{"formula": "Nb2Au", "case": "(100) film, about 8 Å thick, with Ta for the outermost Nb", "xc": "r2SCAN", "DOS within ~0.2 eV of E_F [states/eV per atom]": 0.712}
{"formula": "cubic Cs2NaCrF6", "sg": "Fm-3m, cubic", "case": "(110) face, 9.2 Å film", "xc": "PBEsol", "valence band maximum below the vacuum level [eV]": 4.3}
{"formula": "monoclinic Hf3Se4Te2", "sg": "C2/m, monoclinic", "xc": "rVV10", "DOS within ~0.2 eV of E_F [states/eV per atom]": 0.110, "modulus of rigidity (Hill average) [GPa]": 20.14, "E_VRH [GPa]": 49.69, "ν_H": 0.234}
{"formula": "Y2Sc3In3N8", "sg": "C2/m", "case": "Lu substituting for Y, 1 in 4", "xc": "HSE06", "calculated largest energy gap near the Fermi level [eV]": 2.552, "calculated ε(lowest unoccupied) − ε(highest occupied) [eV]": 2.552}
{"formula": "orthorhombic Pd3Bi", "sg": "Pmma, orthorhombic", "xc": "MACE-MPA-0 (machine-learned potential)", "volume [Å^3/atom]": 18}
{"formula": "rhombohedral FePd3", "sg": "R-3m, rhombohedral", "case": "(11-20) face, 8.2 Å film", "xc": "SevenNet-l3i5 (machine-learned potential)", "γ_surf [J m-2]": 1.2}
{"formula": "ScCoNiGa", "sg": "F-43m", "case": "Mn substituting for Sc, 1 in 8", "xc": "PBEsol", "DOS within ~0.4 eV of E_F [states/eV per atom]": 0.634, "degree of spin polarisation around E_F [%]": -3.15, "net spin magnetic moment per cell [μB]": 8.53, "largest single-site spin moment (m_max) [μB]": 2.779}
{"formula": "orthorhombic HfSn2SiO8", "sg": "Immm, orthorhombic", "xc": "r2SCAN", "bulk elastic modulus [GPa]": 223}
{"formula": "PtN2", "case": "(001) slab, about 12 Å thick, with P for the outermost N", "xc": "r2SCAN", "E_vac − E_F [eV]": 5.2}
{"formula": "cubic ZrV2O7", "sg": "Pa-3, cubic", "case": "Pt_Zr, 1 in 4", "xc": "HSE06", "energy of substitution [eV]": 10.2}
{"formula": "tetragonal WCrB2", "sg": "I41md, tetragonal", "case": "(100) face, 6.0 Å film", "xc": "HSE06", "remark": "doubtful: it includes the strain energy of another functional's geometry", "γ_surf [J m-2]": 4.1}
{"formula": "Rb2Mn3S4", "sg": "Ibam", "case": "neutral Mn vacancy (site 2 of 2), 36-atom cell", "xc": "SOGGA11", "remark": "not the ground state", "net spin magnetic moment per cell [μB]": 53, "largest single-site spin moment (m_max) [μB]": 4.249}